Simulation summary

hexagonal Sr2IrIn2As3 in #187 by r2SCAN with spin-orbit coupling → r2SCAN mean spin splitting at EF 133 meV